DFT results

With r²SCAN+rVV10, we obtain for ErMn2Ge2 (I4/mmm, No. 139) an average volume per atom of 18 Å3/atom. Calculations on TlPaO3 (Pm-3m, No. 221) with HSE06 yield a theoretical band-gap energy of 4.2 eV. Calculations on the (130) Zr3SnN surface (Cmcm, No. 63) with r2SCAN yield a WF of 3.8 eV. Calculations on ordered ZnTe0.125Se0.875 (F-43m, No. 216) with HSE06 yield a theoretical band-gap energy of 2.1 eV. With HSE06, we obtain for CaAg2S2 (P-3m1, No. 164) a theoretical band-gap energy of 1.9 eV. With r2SCAN, we obtain for Y2PdAs2 (P63mc) (remark: another defect is cheaper) a lowest energy change on exchanging the positions of two dissimilar atoms of 2.97 eV. With r2SCAN, we obtain for TiAs4O12 (Pbcn, No. 60) a modulus of elasticity in shear of 12 GPa and a Young's modulus E of 30 GPa. Calculations on ZnAlAsSe (R3m, No. 160) with r2SCAN yield an E_form of -0.7 eV atom⁻¹. With r2SCAN, we obtain for Nb3VMo3Ru (Pmmm, No. 47) (no spin) an average volume per atom of 16 Å3/atom. Calculations on a neutral nitrogen vacancy defect (Vac_N) in Hf4N3 (R3m, No. 160) with r2SCAN yield a change in total supercell magnetisation on introducing a vacancy of -5.46 μB. Calculations on Ca2VO3 (P-3m1, No. 164) with r²SCAN+rVV10 yield an energy of the next band above the CBM at the same k-point, relative to the CBM of 0.00 eV, a minimum VB1–VB2 splitting over states near the VBM of 0.00 eV, a minimum eigenvalue of the hole effective-mass tensor of 8.15 m0, a depth of the highest opposite-spin valence state below the valence band maximum of 0.00 eV and a vertical energy spacing from the valence band edge to the next band below of 0.03 eV. Calculations on the (01-18) Ti2NbMo2 surface (R-3m, No. 166) with r2SCAN yield a WF of 4.2 eV. With r2SCAN, we obtain for GdCoGa2 (Cmmm, No. 65) an E_form of -0.5 eV atom⁻¹. With r²SCAN+rVV10, we obtain for the (101) Ca3CuSi2 surface (Pnma, No. 62) a WF of 2.4 eV. With PBEsol, we obtain for Zr2Ni3Ge4 (Cmce, No. 64) a magnetization M of 0.0 μB per atom. When MoSi2 (I4/mmm) is measured, the work function is 4.73 eV. Calculations on the (103) surface of α-MoSi2 (I4/mmm) with r2SCAN yield a WF of 4.6 eV. Calculations on Mg6Ag3Cd (P2_1/m, No. 11) with r2SCAN yield a modulus of elasticity in shear of 27 GPa and a Young's modulus E of 70 GPa. With r2SCAN, we obtain for hexagonal Li2O2 (P6_3/mmc, No. 194) an electron DOS mass of 1.37 m0, a hole density-of-states effective mass of 10.20 m0, a minimum energy separation to the next conduction band for states near the CBM of 2.23 eV, an effective electron mass mn* in the direction of lowest mass of 0.41 m0, an electron effective mass in the heaviest direction of 2.62 m0 and an abs(Ec↑ − Ec↓) of 0.00 eV. With r²SCAN+rVV10, we obtain for BaCu2GeS4 (P3_121, No. 152) an incompressibility of 67 GPa. With G0W0 with spin-orbit coupling, we obtain for TeSe5 (C2, No. 5) a theoretical band-gap energy of 1.3 eV. With r²SCAN+rVV10, we obtain for AgTi6S12 (P-31m) an average volume per atom of 19 Å3/atom. With r2SCAN, we obtain for the (001) surface of Pr2MoC2 (P42/mnm) a r²SCAN adsorption energy of H of -0.92 eV, an OH adsorption energy (r2SCAN) of -2.428 eV and a ΔE(H*) − ΔE(OH*) computed with r2SCAN of 1.51 eV. Calculations on the (001) Bi17W3O34 surface (P1, No. 1) with r2SCAN (remark: perhaps lowered by a distortion) yield a surface energy per unit area of 0.5 J m-2. Calculations on Ba12FeRu3O28 (P1, No. 1) with r2SCAN yield an E_form of -2.0 eV atom⁻¹.